Formula	Space group	Functional	Calculated bandgap [eV]
PdS2F	C2221	HSE06 hybrid DFT	0.0